Formula; Space group; Theory; Result
Ba5In2Sn intermetallic; I4/mcm; r²SCAN; "5d-projected local density of states at the Fermi level per eV per barium atom 0.40; 5s-projected local density of states at the Fermi level per eV per indium atom 0.020; 5p-projected local density of states at the Fermi level per eV per indium atom 0.56; 5s-projected local density of states at the Fermi level per eV per tin atom 0.007; 5p-projected local density of states at the Fermi level per eV per tin atom 0.19"
Ti3Ta2Al3; Immm; r²SCAN; "3d-projected local density of states at the Fermi level per eV per titanium atom 1.06; 5d-projected local density of states at the Fermi level per eV per tantalum atom 0.74; 3p-projected local density of states at the Fermi level per eV per aluminum atom 0.18"
CuSbTe; Pnma; r2SCAN+rVV10; "3d-projected local density of states at the Fermi level per eV per copper atom 0.016; 5s-projected local density of states at the Fermi level per eV per antimony atom 0.003; 5p-projected local density of states at the Fermi level per eV per antimony atom 0.035; 5s-projected local density of states at the Fermi level per eV per tellurium atom 0.003; 5p-projected local density of states at the Fermi level per eV per tellurium atom 0.036"
Sr2FeO3S; P4/nmm; r²SCAN; "4d-projected local density of states at the Fermi level per eV per strontium atom 0.012; 3d-projected local density of states at the Fermi level per eV per iron atom 0.32; 2p-projected local density of states at the Fermi level per eV per oxygen atom 0.087; 3p-projected local density of states at the Fermi level per eV per sulfur atom 0.16"
Zr3Fe2Pd intermetallic; P4/mmm; r²SCAN; "4d-projected local density of states at the Fermi level per eV per zirconium atom 0.47; 3d-projected local density of states at the Fermi level per eV per iron atom 0.65; 4d-projected local density of states at the Fermi level per eV per palladium atom 0.16"
Sn4AsTeSe2; P2/m; r2SCAN+rVV10; 4p-projected local density of states at the Fermi level per eV per selenium atom 0.29
LaMgZn4 intermetallic; P6/mmm; r²SCAN; "5d-projected local density of states at the Fermi level per eV per lanthanum atom 1.83; 4f-projected local density of states at the Fermi level per eV per lanthanum atom 0.087; 3d-projected local density of states at the Fermi level per eV per zinc atom 0.010"
NbRh4Al5 intermetallic; P4/mmm; r²SCAN; "4d-projected local density of states at the Fermi level per eV per niobium atom 0.73; 4d-projected local density of states at the Fermi level per eV per rhodium atom 0.30; 3p-projected local density of states at the Fermi level per eV per aluminum atom 0.13"